DFT results

We ran r2SCAN on HSE06 geometries on a Ti$_{\mathrm{i}}$ center in β-Si$_3$N$_4$ (charge 0, spin 1, about Ci symmetry, nucleus: N with 3 Si at 1.73 to 1.74 Å, 3.29 Å from the atom with the most spin, mean of 2 alike) (remark: this charge is never the stable one; in a test radical the isotropic part was over 25% off the all-electron value) and found that its isotropic hyperfine parameter A$_{iso}$ of ¹⁴N is 3.39 MHz and its b(¹⁴N) in A∥ = a + 2b is 0.49 MHz.
We ran r2SCAN on HSE06 geometries on a P$_{\mathrm{Al}}$ center in AlN (charge -1, spin 1/2, about Cs symmetry, nucleus: N with 1 P at 1.77 Å and 3 Al at 1.88 to 1.95 Å, 1.77 Å from the atom with the most spin, mean of 2 alike) (remark: this charge is never the stable one; in a test radical the isotropic part was over 25% off the all-electron value) and found that its isotropic hyperfine parameter A$_{iso}$ of ¹⁴N is 5.08 MHz and its b(¹⁴N) in A∥ = a + 2b is 2.44 MHz.
We ran HSE06 on the F$_{\mathrm{i}}$–O$_{\mathrm{N}}$ pair in GaN (charge +1, spin 1/2, about C1 symmetry, nucleus: N with 3 Ga at 1.89 to 1.95 Å, with the most spin) (remark: this charge is never the stable one) and found that its isotropic hyperfine parameter A$_{iso}$ of ¹⁴N is 32.3 MHz, its b(¹⁴N) in A∥ = a + 2b is 39.2 MHz, its ¹⁴N nuclear quadrupole coupling constant is 4.12 MHz, its EFG asymmetry parameter η is 0.03, its local spin population from Voronoi analysis is 0.815 electrons and its PAW-sphere s spin population of the atom is 0.022 electrons.